Calculated properties

NaPF6 (R-3, No. 148) was studied in r2SCAN, where its crystallographic density D_x equals 2.77 g/cm3, its energy above the lowest-energy combination of other phases equals -126 meV per atom and its E_coh equals 4.18 eV atom⁻¹. Experiment gives NaPF6 (cubic, Fm-3m) a density of 2.505 g/cm³.

VMnGe (F-43m, No. 216) was studied in r2SCAN, where its crystallographic density D_x equals 6.08 g/cm3, its energy above the lowest-energy combination of other phases equals 250 meV per atom, its E_coh equals 3.98 eV atom⁻¹ and its total DOS at the Fermi energy equals 0.57 per eV per atom.

LaInO2 (P-3m1, No. 164) was studied in r2SCAN, where its crystallographic density D_x equals 4.90 g/cm3.

Within r2SCAN, YbPdAl (Pnma, No. 62) is found to have a crystallographic density D_x of 8.65 g/cm3, an energy above the lowest-energy combination of other phases of -28 meV per atom, an E_coh of 4.09 eV atom⁻¹ and a total DOS at the Fermi energy of 0.91 per eV per atom.

PtAl5 (I4/mcm, No. 140) was studied in r2SCAN, where its crystallographic density D_x equals 5.44 g/cm3, its energy above the lowest-energy combination of other phases equals 36 meV per atom, its E_coh equals 4.39 eV atom⁻¹ and its total DOS at the Fermi energy equals 0.17 per eV per atom.

Within r2SCAN, LuNiSi3 (Cmmm, No. 65) is found to have a crystallographic density D_x of 6.76 g/cm3, an energy above the lowest-energy combination of other phases of -21 meV per atom, an E_coh of 5.27 eV atom⁻¹ and a total DOS at the Fermi energy of 0.23 per eV per atom.

Within PBEsol, NaTiO(AsO4) (Cc, No. 9) is found to have a crystallographic density D_x of 3.88 g/cm3.

SrThSb (I4/mmm, No. 139) was studied in r2SCAN+rVV10, where its crystallographic density D_x equals 7.32 g/cm3, its energy above the lowest-energy combination of other phases equals 47 meV per atom, its E_coh equals 4.60 eV atom⁻¹ and its total DOS at the Fermi energy equals 0.49 per eV per atom.

V3Ga2Al7 (Fmmm, No. 69) was studied in r2SCAN, where its crystallographic density D_x equals 4.64 g/cm3, its E_coh equals 4.04 eV atom⁻¹ and its total DOS at the Fermi energy equals 0.181 per eV per atom.

CaMg2P2 (P-3m1, No. 164) was studied in r2SCAN, where its crystallographic density D_x equals 2.32 g/cm3, its energy above the lowest-energy combination of other phases equals -109 meV per atom and its E_coh equals 3.60 eV atom⁻¹.

CsSeO2F (Cm) was studied in r2SCAN, where its crystallographic density D_x equals 4.30 g/cm3 and its E_coh equals 3.63 eV atom⁻¹.

K4Ge2SiTe6 (P2_1, No. 4) was studied in r2SCAN, where its crystallographic density D_x equals 3.94 g/cm3, its energy above the lowest-energy combination of other phases equals 22 meV per atom and its E_coh equals 2.98 eV atom⁻¹.